Calculated properties

crystal  case  theory  remark  reactive adsorption energy from the gas (negative if exothermic) [eV]
AlCl3 on unpassivated GaN(10-10)  coverage 1.01 per nm², reacted: split into AlCl2 (on Ga and N) and Cl (on Ga), 1 Al-Cl bond opened  HSE06-D3//r²SCAN+rVV10  not checked against measurements; counts from the monomer, though the vapour can be largely dimers; other products may be lower  -3.84
Sn(NMe2)4 adsorbed on α-cristobalite SiO2(101) with 4.9 Si-CH3 per nm²  coverage 0.61 per nm², reacted: split into SnC7H21N3 (with CH3 from the surface, unbound) and C2H6N (on Si), 1 Sn-N bond opened  HSE06-D3//r²SCAN+rVV10  not checked against measurements; other products may be lower  -1.46
Si(OEt)4 adsorbed on bare rutile TiO2(110)  coverage 0.87 per nm², reacted: split into SiC6H15O3 (on O and Ti) and C2H5O (on Ti), 1 Si-O bond opened  ωB97M-V//r²SCAN+rVV10  not checked against measurements; depends on the slab's thickness; other products may be lower  -3.02
SiMe3(NHSiMe3) adsorbed on bare monoclinic HfO2(-111)  coverage 0.76 per nm², reacted: split into SiC3H9 (on O) and SiC3H10N (on Hf), 1 Si-N bond opened  HSE06-D3//r²SCAN+rVV10  not checked against measurements; other products may be lower  -2.68
SiMe3Cl adsorbed on bare Si(100), with buckled dimers (p(2×2))  coverage 0.85 per nm², reacted: split into SiC3H9 (on Si) and Cl (on Si), 1 Si-Cl bond opened  RPBE-D3//r²SCAN+rVV10  the same calculation in r2SCAN+rVV10 missed its lab check; other products may be lower  -2.06
HI adsorbate on non-crystalline Al2O3 with an areal density of 7.2 OH groups per nm²  coverage 0.90 per nm², reacted: split into I (unbound) and H (on O), 1 I-H bond opened  HSE06-D3//r²SCAN+rVV10  not checked against measurements; one small patch, and a learned potential made the glass; the surface is metastable, as it has a lower form; other products may be lower  -1.62
SiH2 adsorbed on Si0.5Ge0.5(100)-(2×1), with one H on each dimer atom  coverage 0.82 per nm², reacted: its Si on 1 Ge and 1 Si, inserted into a surface bond, and in the surface 1 Ge-Si bond opened  ωB97M-V//r²SCAN+rVV10  not checked against measurements; one random arrangement of the alloy  -2.97
Ti(NMe2)4 adsorbed on bare W(110)  coverage 0.88 per nm², reacted: split into TiC8H23N4 (on W) and H (on W), 2 C-H bonds opened and 1 Ti-H bond formed  rev-vdW-DF2  the same calculation in r2SCAN+rVV10 missed its lab check; other products may be lower  -4.23
SiBr4/Ir(111), clean surface  coverage 0.98 per nm², reacted: split into SiBr2 (on Ir) and 2 × Br (on Ir), 2 Br-Si bonds opened  rev-vdW-DF2  the same calculation in r2SCAN+rVV10 missed its lab check; other products may be lower  -3.01
HBr adsorbate on NH2/NH-terminated β-Si3N4(0001) (6.0 NH2 nm⁻², 6.0 NH nm⁻²)  coverage 0.67 per nm², reacted: split into Br (unbound) and H (on N), 1 Br-H bond opened  rev-vdW-DF2//r²SCAN+rVV10  not checked against measurements; other products may be lower  -1.11
Si2H6 on fluorinated wurtzite ZnO(10-10) with 11.9 F/nm²  coverage 0.75 per nm², reacted: split into SiH3 (on F) and SiH3 (on O), 1 Si-Si bond opened  RPBE-D3//r²SCAN+rVV10  not checked against measurements; electrons probably enter the slab's conduction band, so it's sensitive to the cell and method; the surface is metastable, as it has a lower form; other products may be lower  -1.34
F2 adsorbed on Mo(110)-(2×1)-O with 0.5 ML O in threefold hollows  coverage 0.89 per nm², reacted: split into 2 × F (on Mo), 1 F-F bond opened  vdW-DF2  not checked against measurements  -7.53